Computed values

tetragonal SiO₂ (P4₁2₁2) (α-cristobalite structure) was studied in r²SCAN, where its Bader charge of O on the site beside 2 Si equals -1.64 e and its Bader charge of Si on the site beside 4 O equals 3.27 e.
Within ωB97M-V/SMD//B3LYP-D4, the aqueous reaction of water with the TiO₂ model cluster Ti(OH)₃-OTi(OH)₃ that breaks the Ti–O bond (hydrolysis pathway, in pure water, 3 extra water molecules treated explicitly) (remark: this method missed its lab check; the change with temperature is unreliable; the metal has fewer neighbors than in many solids, so may react far more easily than its film; the metal may hold too few waters; ωB97M-V's barriers on metals are below measured ones; forms with a further bridge, which can be much lower, were left out) is found to have a free energy of activation ΔG_act (80 °C, max. rise from reactants or any prior minimum) of 49.9 kJ/mol, a log10 of the Eyring rate constant per bond (s⁻¹) in pure water at 80 °C of 5.5 and a log10 of the Eyring rate constant per bond (s⁻¹) in pure water at 160 °C of 4.8.
the gas-phase ligand exchange Ta(CH3O)5 + Si2H6 → TaH(CH3O)4 + CH3OSiH2SiH3 was studied in PW6B95-D3(BJ)//ωB97X-D3(BJ) (remark: not checked against measurements; the saddle lies below the separated products), where its enthalpy of the singlet transition state relative to the separated reactants at 298 K equals 20.9 kJ/mol.
a single quintuple layer of Al₂Se₂Te in the α-In₂Se₃ type with Se-Al-Se-Al-Te atomic sheets from the bottom (polar phase with the 4-coordinated metal on the bottom, coherent switching at fixed cell from the state with the 4-fold metal below and 6-fold above, s: path length over all atoms) was studied in r²SCAN+rVV10 (remark: not checked against measurements), where its vacuum-to-vacuum electrostatic potential step (top minus bottom, s = 4.67 Å) equals 1.93 V.
Within LAK ΔSCF on r²SCAN geometries, a Zn atom (neighbours O at 1.92, 1.95 and 2.00 Å; H at 1.63 Å; nearest metal Zn at 2.64 Å; 1.63 Å from the defect) at interstitial H (charge -1; as H on metal; nearest metals Zn at 1.6 Å, Zn at 1.7 Å, Zn at 2.9 Å, Zn at 3.2 Å and Zn at 3.2 Å) in non-crystalline In-Zn oxide of metal composition In:Zn = 1:5 (remark: not checked against measurements; a learned potential made the glass; usually not the lowest form at this charge; includes a lasting rearrangement of the glass; without the cell's charged background, about 0.2 eV higher per unit of positive charge) is found to have a Zn 2p chemical shift in binding energy, referenced to the average of all Zn sites in the defect-free film of -0.09 eV.
the reaction acac* → CH3C(O)CHC(CH2)O* + H* on Rh(100) (acac: acetylacetonate) was studied in optB88-vdW//rev-vdW-DF2 (remark: not checked against measurements), where its reaction energy with each species adsorbed separately equals -0.36 eV.
the elementary step *ZnF → *Zn + *F on Pt(111) was studied in rev-vdW-DF2, where its breaking Zn-F bond distance at the TS equals 3.62 Å, its magnitude of the imaginary vibrational wavenumber at the saddle point, slab kept rigid equals 57 cm^-1, its q_ads(TS), net Bader charge equals -0.03 e and its E_ZPE(TS) − E_ZPE(IS) equals -0.01 eV.
An O atom (bonded to 3 Ga at 1.82 to 2.00 Å) in non-crystalline Ga-Zn oxide of metal composition Ga:Zn = 2:1 (quenched structure 4, no defects) was studied in r²SCAN (remark: such values missed their lab check; a learned potential made the glass), where its ¹⁷O quadrupolar coupling constant C_Q equals -4.30 MHz and its quadrupole asymmetry parameter η equals 0.89.
Within rev-vdW-DF2, the sublimation 1/2 In2(C5H10N)2(Me)4(s) → InC7H16N(g) (C5H10N has SMILES [NH-]C1CCCC1) (molecular crystal, space group P21, hypothetical packing copied from the Al analogue) (remark: this method missed its lab check on differences between like compounds; probably too high, as the crystal has no thermal expansion or disorder; the real compound may be bridged, and far less volatile) is found to have an entropy change from crystal to vapour at 298 K and a pressure of 1 bar of 255 J/(mol K).
Within r²SCAN on HSE06 geometries, C on O's site next to Ti on Hf's site in HfZrO4 (Pc) (polar orthorhombic phase, Hf and Zr in alternate (001) planes, charge +1, spin 1/2, on the O site with 2 Hf and 1 Zr at a mean 2.11 Å, about C1 symmetry, nucleus: Ti with 6 O at 1.96 to 2.33 Å and 1 C at 2.02 Å, part of the defect, 2.02 Å from the atom with the most spin) (remark: this charge is never the stable one) is found to have a Voronoi atomic spin population ρ of -0.034 electrons.
Within r²SCAN+rVV10, Co2(CO)6(HC≡CtBu) adsorbed on the clean Ir(111) surface (molecularly adsorbed at 0.63 per nm²) (remark: this method missed its lab check; partly dissociated, with a bond stretched by over 18%; at best metastable, as a reacted form is lower in r2SCAN+rVV10) is found to have an E_slab+ads − E_slab − E_ads,free of -6.00 eV.
A Zn atom (with a share of the trapped electrons; neighbours O at 1.96 and 1.96 Å; nearest metal Zn at 2.37 Å; 4.57 Å from the defect) at interstitial H (charge -1; as a hydroxyl; nearest metals Zn at 2.4 Å, Zn at 2.4 Å, Ga at 2.5 Å, Zn at 2.9 Å and Zn at 3.1 Å) in non-crystalline Ga-Zn oxide of metal composition Ga:Zn = 1:2 was studied in LAK on r²SCAN geometries (remark: such values missed their lab check; a learned potential made the glass; metals trap two of the electrons, and in HSE06 such forms are almost never as stable as charge +1; includes a lasting rearrangement of the glass), where its ⁶⁷Zn C_Q equals 44.4 MHz and its quadrupole asymmetry parameter η equals 0.44.
A B substitutional on Ga next to a Mn substitutional on Ga in GaN (charge 0, spin 2, about C1 symmetry, nucleus: B with 4 N at 1.62 to 1.68 Å, part of the defect, 3.14 Å from the atom with the most spin) was studied in HSE (remark: in a test radical the isotropic part was over 25% off the all-electron value), where its a_iso(¹¹B) equals 3.41 MHz and its ¹¹B anisotropic hyperfine constant b (A∥ = a + 2b) equals 0.84 MHz.
A C atom (bonded to H, 2 C and Mg; C-C 1.42 Å, C-Mg 2.36 Å; one of 5 alike) of intact adsorbed MgCp2 on amorphous Al2O3 with 7.2 F per nm² (coverage 0.90 per nm²) was studied in PBEsol ΔSCF on r²SCAN+rVV10 geometries (remark: its lab check passed, but had no case like this; one small patch, and a learned potential made the glass; the surface is metastable, as it has a lower form; partly dissociated, with a bond stretched by over 18%; a bond of the surface opens), where its C 1s core ionization energy (relative to the vacuum level of the surface with no adsorbate, calibrated using one experimental peak) equals 290.24 eV.
the complexation equilibrium [Ge(H₂O)₄]²⁺(aq) + C₆H₅O₇³⁻(aq) ⇌ [Ge(C₆H₅O₇)]⁻(aq) + 4 H₂O (ligand, in any protonation state: citrate) was studied in ωB97M-V/SMD//B3LYP-D4 with no outer waters (remark: this method missed its lab check; the method's mean absolute error on like measurements is 9.3 log units), where its lg K for complex formation at 25 °C equals 42.8 and its standard Gibbs free energy of reaction at 25 °C equals -244.5 kJ/mol.
Within PBEsol on HSE06 geometries, a Rh substitutional on Hf in monoclinic HfO₂ (P2₁/c) (charge -2, spin 1/2, about C1 symmetry, nucleus: O with 3 Hf at 2.10 to 2.21 Å and 1 Rh at 2.18 Å, 2.18 Å from the atom with the most spin) is found to have an isotropic hyperfine interaction with the oxygen-17 nucleus of -19.3 MHz, an anisotropic part b of the ¹⁷O hyperfine interaction (A∥ = a_iso + 2b) of -2.45 MHz, a ¹⁷O NQCC of -2.66 MHz and a Voronoi atomic spin population ρ of 0.017 electrons.
Within transition-state theory on RPBE//r²SCAN+rVV10, the etch step H2O2(g) → H2O (near the surface, with no covalent bond to it) + O (on the site's own Si and its neighbour H), with the surface's Si-H (the named bond) parted (the first reaction of H2O2 near the Si-H end group's bond of (*Si)(*SiH)2SiH) on hydrogen-terminated silicon (110) with one Si-H bond per top-layer atom (computational cell spanning 1.25 nm² in the surface plane) (remark: r2SCAN+rVV10 missed its lab check on barriers; another bond may react more easily) is found to have a log10 of the forward rate per vacant site (s⁻¹) from the gas at a reactant partial pressure of 1 Torr and 25 °C of -11.4, a log10 of the forward rate per vacant site (s⁻¹) from the gas at a reactant partial pressure of 1 Torr and 250 °C of -5.1 and a log10 of the forward rate per vacant site (s⁻¹) from the gas at a reactant partial pressure of 1 Torr and 600 °C of -1.5.
Within PBEsol on rescaled r²SCAN geometries, one additional H atom incorporated in an amorphous Ti₄₇N₃₃O₂₀ matrix (in one cell, at the highest saddle of the easiest endless path, with nearby atoms O 1.24, N 1.37, Ti 2.08, Ti 2.33 Å away, without zero-point energy) (remark: not checked against measurements; for H in metallic glasses such barriers are mostly above the measured ones; a learned potential made the glass) is found to have an activation energy of permeability (per atom, from H₂ gas) of 0.85 eV and an activation energy for diffusion Qd of 1.38 eV.
Within HSE06 on r²SCAN geometries, Cl-substituted ZnTe (F-43m, Te-site dopant fraction 6.25%, dopant concentration 1.1×10²¹ cm⁻³) (ordered neutral dopants, r2SCAN+rVV10 lattice parameters of the pristine host, spin-orbit coupling neglected) (remark: not checked against measurements) is found to have a VBM energy of the doped crystal relative to the pristine VBM, after alignment at the host cores of -0.141 eV, a VBM spectral weight of 91 %, a fraction of the valence band edge state on chlorine of 0.9 %, a shift of the conduction band minimum on doping, referenced to the host atomic cores of -0.442 eV, a spectral weight retained by the conduction band edge of 82 % and a fraction of the conduction band edge state on chlorine of 4.3 %.
Within rev-vdW-DF2, adsorbed AlH₂I on θ-CuAl₂(101) with mixed Al/Cu termination (remark: this method missed its lab check) is found to have a chemisorption or physisorption energy (negative if bound) of -1.61 eV and a formation energy relative to Al(s), HI(g) and H₂(g) of -1.67 eV.
an As vacancy with added F near the Al₂O₃/As-terminated In₀.₅Ga₀.₅As(001) interface (d = 1.1 Å into In₀.₅Ga₀.₅As, interface 1: upper As-term. In₀.₅Ga₀.₅As(001)/Al₂O₃) was studied in TASK (remark: one site in one model; the same calculation in HSE06 missed its lab check), where its thermodynamic charge transition level ε(+2/0) referenced to the In₀.₅Ga₀.₅As valence band maximum equals 0.37 eV.
An ordered monolayer of the carboxylic acid C7HF5O2 (R-COOH → RCOO* + ½ H2, R = pentafluorophenyl) on Ru(0001) (clean surface) (grafting density 2.65 molecules/nm², 1 per simulation cell) was studied in optB88-vdW on rev-vdW-DF2 geometries (remark: not checked against measurements; noisy by about 0.05 eV), where its bare-substrate work function equals 5.32 eV.
The H interstitial in cubic Cu₂O (Pn3̄m) (μ_tot(q = 0) = 1 μB, μ_tot(q = -1) = 0 μB, q = 0 in a metastable atomic configuration) was studied in HSE, where its charge-state transition level (0/1−) referenced to the VBM equals 0.98 eV and its charge-state transition level (0/1−) under the CBM equals 1.05 eV.
Within RPBE//r²SCAN+rVV10, the reaction HI(g) → I(surface) + 1/2 H2(g) on initially bare CoSi2(111), ending in a Si-Co-Si trilayer, after adsorbing 0.9 I per nm² (1.10 nm² cell) (remark: not checked against measurements) is found to have an average reaction energy from zero to this coverage of -0.98 eV.
The Si–vacancy pair in cubic C (Fd3̄m) (charge -1, spin 1/2, about C2h symmetry, nucleus: C with 4 C at 1.52 to 1.56 Å, 1.52 Å from the atom with the most spin, mean of 4 alike) was studied in HSE, where its A(¹³C) principal value (smallest in magnitude) equals -1.28 MHz, its ¹³C hyperfine tensor eigenvalue with the second-largest absolute value equals -6.78 MHz, its largest-magnitude principal value of the ¹³C hyperfine tensor equals -7.49 MHz and its core-polarization correction to the ¹³C Fermi-contact hyperfine coupling equals -1.32 MHz.
Within PBEsol on HSE06 geometries, Ir on Ge's site in rutile GeO2 (P42/mnm) (charge 0, spin 1/2, about D2h symmetry, nucleus: Ge with 6 O at 1.86 to 1.92 Å, 2.92 Å from the atom with the most spin, mean of 2 alike) is found to have a germanium-73 quadrupole coupling constant (QCC) of -20.5 MHz and a Voronoi atomic spin population ρ of -0.001 electrons.
Within r²SCAN+rVV10, a single adsorbed gold atom on (111)-oriented silver strained 1.5% in biaxial tension (remark: this method missed its lab check on metal adatoms) is found to have an adsorption energy relative to the free atom (negative = bound) of -3.159 eV.
Within HSE06 at r²SCAN's lattice, a Be substitutional on Ga in GaP (charge -1, Td symmetry, local vibrational mode: the highest of 3, 3-fold degenerate) is found to have a harmonic frequency calculated in the 64-atom host supercell with one k-point of 506 cm^-1.
The reaction O-H* + HfCp(NMe2)3 → O-Hf(C5H5)(NMe2)2* + HNMe2 (first ligand exchange) on hydroxylated hexagonal La2O3(0001), with 10.0 OH per nm² (calculated in a cell of 1.20 square nanometers) was studied in RPBE//r²SCAN+rVV10 (remark: r2SCAN+rVV10 missed its lab check on barriers), where its forward barrier from the adsorbed state equals 0.14 eV, its TS energy relative to isolated reactants equals 1.50 eV, its backward activation energy from the adsorbed product complex equals 0.78 eV and its overall Ea (max. rise from any state to a later state, incl. desorption) equals 1.50 eV.
Within HSE06 on r²SCAN+rVV10 geometries, polar orthorhombic (Pca21) Hf0.5Zr0.5O2 with N on 3.12% of the anion sites and compensating vacancies on 1.56% of the O sites ((001) film at -2% biaxial strain, one quasi-random Hf16Zr16O61N2 cell) (remark: not checked against measurements) is found to have a calculated Eg (counting any defect levels) of 4.76 eV.
Within r²SCAN, a Zn atom (bonded to 4 O; 2.57 Å from the defect) at interstitial H (charge +1; as a hydroxyl; nearest metals Ga at 2.4 Å, Zn at 2.6 Å, Zn at 2.6 Å, Ga at 2.8 Å and Zn at 3.1 Å) in amorphous In-Ga-Zn oxide (In:Ga:Zn = 1:3:6) (remark: not checked against measurements; a learned potential made the glass; without the cell's charged background, about 0.2 eV higher per unit of positive charge; with the core hole its sign may differ) is found to have an initial-state contribution to the Zn 1s binding energy shift from the average over Zn atoms in the defect-free film of -0.03 eV and a Zn 1s binding energy shift in the initial-state approximation, relative to the same atom without the defect of -0.07 eV.
Within RPBE on rescaled r²SCAN geometries, a free-standing 0.45 nm diameter [100] nanowire of TiSi2 (Cmcm) (4 atoms per repeat, as TiSi3) (remark: this method missed its lab check on elements' work functions; partly reconstructed from the ideal cut) is found to have a work function of 3.92 eV.